DFT results

We ran HSE on the Cr_Zn defect in rhombohedral ZnInGaO₄ (indium gallium zinc oxide) [R3m] (ordered model, q = +2, spin moment 2 μ_B) (remark: its small supercell probably lowers the symmetry) and found that its on-site force constant of Cr (softest direction) is 19.8 eV/Å², its on-site force constant of Cr (intermediate direction) is 36.1 eV/Å² and its on-site force constant of Cr (stiffest direction) is 36.1 eV/Å². We ran HSE on the Cr_Si defect in 4H-silicon carbide [P6₃mc] (polytype 4H, site Si(h), charge state 0, 2 unpaired e⁻) (remark: from a small supercell, whose images affect the defect strongly) and found that its on-site force constant of Cr (softest direction) is 22.3 eV/Å², its on-site force constant of Cr (intermediate direction) is 22.5 eV/Å² and its on-site force constant of Cr (stiffest direction) is 22.5 eV/Å².